Simulation summary

Within transition-state theory on r2SCAN+rVV10, the reaction O-[C3H9Si]* + MoF6 → O-MoF5* + [C3H9Si]F at a full inhibitor layer of (dimethylamino)trimethylsilane (bound by SiMe3(NMe2) + H* → SiC3H9* + C2H7N; 2.7 per nm²), less one molecule per cell, on amorphous Al$_2$O$_3$ with 7.2 OH/nm² (1.11 nm² periodic slab, gas held at 10 Pa) (remark: not checked against measurements; an unconfirmed saddle; one patch of a glass that a learned potential made; the slab has a lower form; with estimated vibrations) is found to have a log10 of the net rate per site in s⁻¹, ignoring competing reactions (250 °C) of -1.5, a log10 of the net rate per site in s⁻¹, ignoring competing reactions (400 °C) of -1.4 and a log10 of the net rate per site in s⁻¹, ignoring competing reactions (550 °C) of -1.2.

Within transition-state theory on optB88-vdW//r2SCAN+rVV10, the reaction aniline → C6H6N* + H* (by C-H scission) on clean molybdenum (110) surface (1.12 nm² periodic slab, gas held at 10 Pa) (remark: r2SCAN+rVV10 missed its lab check on sticking probabilities; assumes that the H is carried off; with estimated vibrations) is found to have a log10 of the net rate per site in s⁻¹, ignoring competing reactions (150 °C) of 4.0, a log10 of the net rate per site in s⁻¹, ignoring competing reactions (250 °C) of 4.4, a log10 of the net rate per site in s⁻¹, ignoring competing reactions (350 °C) of 4.3 and a log10 of the net rate per site in s⁻¹, ignoring competing reactions (450 °C) of 4.3.

Within transition-state theory on r2SCAN+rVV10, the reaction [S]* + AlCl3 → Cl* + [S]AlCl2* at a full inhibitor layer of butanethiol (bound by BuSH → C4H9* + S* + ½ H2; 2.7 per nm²) on bare W(110) (1.48 nm² cell, gas at 10 Pa) (remark: not checked against measurements; an unconfirmed saddle; the product can fall back, so it assumes a further step that takes 1 s; with estimated vibrations) is found to have a log10 of the net rate per site in s⁻¹, ignoring competing reactions (150 °C) of -12.7, a log10 of the net rate per site in s⁻¹, ignoring competing reactions (250 °C) of -10.3 and a log10 of the net rate per site in s⁻¹, ignoring competing reactions (350 °C) of -8.6.

Within transition-state theory on HSE06-D3(BJ)//r2SCAN+rVV10, the reaction Hf(NMe2)4 → HfC8H24N4(H)* (in which the surface's O-H bond parts, with what it took from the surface in brackets; Hf(NMe2)4 = tetrakis(dimethylamido)hafnium) at a full inhibitor layer of 1,2,4-triazole (bound by triazole + OH* → C2H2N3* + H2O; 4.2 per nm²), less one molecule per cell, on amorphous HfO2 with 6.7 OH per nm² (1.19 nm² cell, gas at 10 Pa) (remark: not checked against measurements; one patch of a glass that a learned potential made; other bonds change too; the product can fall back, so it assumes a further step that takes 1 s; with estimated vibrations) is found to have a log10 of the net rate per site in s⁻¹, ignoring competing reactions (150 °C) of 2.0, a log10 of the net rate per site in s⁻¹, ignoring competing reactions (250 °C) of -2.3 and a log10 of the net rate per site in s⁻¹, ignoring competing reactions (350 °C) of -5.3.

Within transition-state theory on rev-vdW-DF2//r2SCAN+rVV10, the reaction RuCp2 → Ru(C5H5)* + C5H5* (RuCp2 = bis(cyclopentadienyl)ruthenium) on Cu$_2$O(100) slab with 5.6 bridge-bonded OH per nm² (native Cu oxide model) (1.43 nm² periodic slab, gas held at 10 Pa) (remark: this method missed its lab check on sticking probabilities; the product can fall back, so it assumes a further step that takes 1 s; with estimated vibrations) is found to have a log10 of the net rate per site in s⁻¹, ignoring competing reactions (150 °C) of -36.0, a log10 of the net rate per site in s⁻¹, ignoring competing reactions (250 °C) of -31.6, a log10 of the net rate per site in s⁻¹, ignoring competing reactions (350 °C) of -28.6 and a log10 of the net rate per site in s⁻¹, ignoring competing reactions (450 °C) of -26.4.

Within transition-state theory on r2SCAN+rVV10, the reaction [C5H13O2Si]* + Ru(chd)(CO)3 → [C5H13O2Si]Ru(chd)(CO)2* + CO (Ru(chd)(CO)3 = tricarbonyl(1,3-cyclohexadiene)ruthenium) at a full inhibitor layer of trimethoxy(propyl)silane (bound by Si(nPr)(OMe)3 + H* → SiC5H13O2* + CH4O; 2.8 per nm²) on amorphous SiO$_2$ with 4.1 OH/nm² (1.45 nm² periodic slab, gas held at 10 Pa) (remark: not checked against measurements; an unconfirmed saddle; one patch of a glass that a learned potential made; the slab has a lower form; with estimated vibrations) is found to have a log10 of the net rate per site in s⁻¹, ignoring competing reactions (150 °C) of -17.8, a log10 of the net rate per site in s⁻¹, ignoring competing reactions (250 °C) of -14.5 and a log10 of the net rate per site in s⁻¹, ignoring competing reactions (350 °C) of -12.2.

The reaction Hf(NMe2)4 → Hf(NMe2)3* + NMe2* (Hf(NMe2)4 = tetrakis(dimethylamido)hafnium) at a full inhibitor layer of pivalic acid (bound by tBuCOOH → C5H9O2* + ½ H2; 3.4 per nm²) on clean copper (111) surface (1.48 nm² periodic slab, gas held at 10 Pa) was studied in transition-state theory on r2SCAN+rVV10 (remark: not checked against measurements; a higher saddle may lie on the way; an unconfirmed saddle; the inhibitors move aside, over an unknown barrier; the product can fall back, so it assumes a further step that takes 1 s; with estimated vibrations), where its log10 of the net rate per site in s⁻¹, ignoring competing reactions (150 °C) equals -37.3, its log10 of the net rate per site in s⁻¹, ignoring competing reactions (250 °C) equals -33.7 and its log10 of the net rate per site in s⁻¹, ignoring competing reactions (350 °C) equals -31.3.

The reaction N-[C3H7Cl2Si]* + Hf(NMe2)4 → N-Hf(NMe2)3* + [C3H7Cl2Si]NMe2 (Hf(NMe2)4 = tetrakis(dimethylamido)hafnium) at a full inhibitor layer of trichloro(propyl)silane (bound by Si(nPr)Cl3 + H* → SiC3H7Cl2* + HCl; 2.6 per nm²), less one molecule per cell, on a-Si$_3$N$_4$ with 4.3 NH$_2$/nm² and 4.3 NH/nm² (1.16 nm² periodic slab, gas held at 10 Pa) was studied in transition-state theory on ωB97M-V//r2SCAN+rVV10 (remark: not checked against measurements; a higher saddle may lie on the way; from a constrained structure, not a true saddle; its edge-sharing tetrahedra may be unusually reactive; one patch of a glass that a learned potential made; the separated products may be too high; the slab has a lower form; with estimated vibrations), where its log10 of the net rate per site in s⁻¹, ignoring competing reactions (150 °C) equals -28.1, its log10 of the net rate per site in s⁻¹, ignoring competing reactions (250 °C) equals -24.1 and its log10 of the net rate per site in s⁻¹, ignoring competing reactions (350 °C) equals -21.3.

The reaction O-H* + Hf(NMe2)4 → O-Hf(NMe2)3* + HNMe2 (Hf(NMe2)4 = tetrakis(dimethylamido)hafnium) at a full inhibitor layer of acetic acid (bound by AcOH + OH* → C2H3O2* + H2O; 3.4 per nm²) on W native oxide, modeled as a-WO$_3$ with 4.1 OH/nm² (1.46 nm² periodic slab, gas held at 10 Pa) was studied in transition-state theory on r2SCAN+rVV10 (remark: not checked against measurements; from a constrained structure, not a true saddle; may be too low, as electrons probably enter the slab's coarsely sampled conduction band; one patch of a glass that a learned potential made; the true top may be higher; with estimated vibrations), where its log10 of the net rate per site in s⁻¹, ignoring competing reactions (150 °C) equals 2.8, its log10 of the net rate per site in s⁻¹, ignoring competing reactions (250 °C) equals 1.2 and its log10 of the net rate per site in s⁻¹, ignoring competing reactions (350 °C) equals 0.2.

The reaction RuCp2 → C10H9Ru* + H* (by C-H scission, with the H going to the surface's N; RuCp2 = bis(cyclopentadienyl)ruthenium) at a full inhibitor layer of trimethoxy(propyl)silane (bound by Si(nPr)(OMe)3 → SiC5H13O2* + CH3O*; 1.7 per nm²) on bare TiN(100) (1.78 nm² cell, gas at 10 Pa) was studied in transition-state theory on r2SCAN+rVV10 (remark: not checked against measurements; the product can fall back, so it assumes a further step that takes 1 s; with estimated vibrations), where its log10 of the net rate per site in s⁻¹, ignoring competing reactions (150 °C) equals -26.7, its log10 of the net rate per site in s⁻¹, ignoring competing reactions (250 °C) equals -23.9 and its log10 of the net rate per site in s⁻¹, ignoring competing reactions (350 °C) equals -22.0.

Within transition-state theory on rev-vdW-DF2//r2SCAN+rVV10, the reaction MoO2Cl2 → MoO2Cl* + Cl* at a full inhibitor layer of 3-hexyne (bound by hexyne → C6H9* + ½ H2; 3.2 per nm²), less one molecule per cell, on bare Ru(0001) (1.57 nm² cell, gas at 10 Pa) (remark: not checked against measurements; from a constrained structure, not a true saddle; the top may be a constrained point on the way into the layer; with estimated vibrations) is found to have a log10 of the net rate per site in s⁻¹, ignoring competing reactions (250 °C) of 1.5, a log10 of the net rate per site in s⁻¹, ignoring competing reactions (400 °C) of 1.2 and a log10 of the net rate per site in s⁻¹, ignoring competing reactions (550 °C) of -0.4.

The reaction Ru(tmm)(CO)3 → Ru(tmm)(CO)2* + CO (Ru(tmm)(CO)3 = tricarbonyl(trimethylenemethane)ruthenium) at a full inhibitor layer of (dimethylamino)trimethylsilane (bound by SiMe3(NMe2) + H* → SiC3H9* + C2H7N; 3.4 per nm²), less one molecule per cell, on amorphous TiO$_2$ with 4.1 OH/nm² (1.46 nm² periodic slab, gas held at 10 Pa) was studied in transition-state theory on rev-vdW-DF2//r2SCAN+rVV10 (remark: not checked against measurements; one patch of a glass that a learned potential made; with estimated vibrations), where its log10 of the net rate per site in s⁻¹, ignoring competing reactions (150 °C) equals -16.5, its log10 of the net rate per site in s⁻¹, ignoring competing reactions (250 °C) equals -13.5 and its log10 of the net rate per site in s⁻¹, ignoring competing reactions (350 °C) equals -11.5.